Computed values

Formula  Space group  Case  Functional  Result  experiment
molybdenum diarsenide (MoAs$_{2}$)  C2/m, No. 12  under +6.75% shear between [001] and [010]  PBEsol  calculated band gap 0.00 eV  unstrained MoAs2 (C2/m): band gap = 0 eV (a metal, no gap)
ordered Mg$_{0.25}$Cd$_{0.25}$Hg$_{0.5}$Se  P3m1, No. 156  -  PBEsol  shear modulus (Hill average) 13.91 GPa; Young's modulus (Hill average) 38.20 GPa; elastic constant C11 70.34 GPa; elastic constant C12 44.28 GPa; elastic constant C13 35.98 GPa; elastic constant C33 77.36 GPa  -